Calculated properties

Pt4S4Se3Te [Pm], neutral S vacancy (site 3 of 4), 24-atom cell, from the pure elements by rVV10 => formation energy 1.9 eV
InGa5PSb5 [#156], neutral In_{Ga} (site 3 of 5), 36-atom cell, μ_i = μ_i(pure element) by r2SCAN+rVV10 (remark: doubtful: it includes the strain energy of another functional's geometry) => formation energy 0.2 eV
Ca2MgCu2 [#164], neutral V_{Cu}, 30-atom cell, μ_i = μ_i(pure element) by AM05 (remark: doubtful: it includes the strain energy of another functional's geometry) => formation energy 0.0 eV
LiBaSb [#194], neutral V_{Li}, 24-atom cell, μ_i = μ_i(pure element) by MACE-MPA-0 (machine-learned potential) => formation energy 1.0 eV
In4Ga3AlSe8 [#111], neutral V_{Ga} (site 3 of 3), 32-atom cell, μ_i = μ_i(pure element) by LDA (remark: doubtful: it includes the strain energy of another functional's geometry) => formation energy 3.4 eV
Cs2PdAuO4 [Amm2], neutral Pd vacancy, 32-atom cell, from the pure elements by PBEsol => formation energy 3.4 eV
Ba2Mg4In3Ga [#115], neutral B_{i}, 30-atom cell, μ_i = μ_i(pure element) by r2SCAN+SOC (remark: doubtful: it includes the strain energy of another functional's geometry) => formation energy 1.4 eV
GaAlAsSb [#156], neutral As_{Sb}, 36-atom cell, μ_i = μ_i(pure element) by LDA (remark: doubtful: it includes the strain energy of another functional's geometry) => formation energy -0.6 eV
MgYSc2Cu4 [#166], neutral V_{Sc}, 32-atom cell, μ_i = μ_i(pure element) by HSE06 (remark: doubtful: it includes the strain energy of another functional's geometry) => formation energy 1.9 eV
Ga2AlN3 [#157], neutral V_{Ga} (site 2 of 2), 36-atom cell, μ_i = μ_i(pure element) by HSE06 (remark: doubtful: it includes the strain energy of another functional's geometry) => formation energy 7.8 eV
CoPdGe4 [#166], neutral Pd_{Co}, 24-atom cell, μ_i = μ_i(pure element) by HSE06 (remark: doubtful: it includes the strain energy of another functional's geometry) => formation energy -0.5 eV
In6N5As [#157], neutral As_{In} (site 1 of 3), 36-atom cell, μ_i = μ_i(pure element) by HSE06 (remark: doubtful: it includes the strain energy of another functional's geometry) => formation energy 2.7 eV
Ta2W5MoN8 [#1], neutral V_{N} (site 3 of 8), 32-atom cell, μ_i = μ_i(pure element) by MS0 (remark: doubtful: it includes the strain energy of another functional's geometry) => formation energy -0.3 eV
Mo10Si5P [#5], neutral Mo_{Si} (next to 10 Mo), 32-atom cell, μ_i = μ_i(pure element) by BEEF-vdW (remark: doubtful: it includes the strain energy of another functional's geometry) => formation energy 2.0 eV
Mg9LaY2 [#12], neutral Mg_{Y}, 36-atom cell, μ_i = μ_i(pure element) by OFR2 (remark: doubtful: it includes the strain energy of another functional's geometry) => formation energy 0.5 eV
HfZr [#187], neutral V_{Zr}, (0001) biaxial strain ε = +3%, 36-atom cell, Hf-rich limit by PET-OMAD-S (machine-learned potential) => formation energy 2.4 eV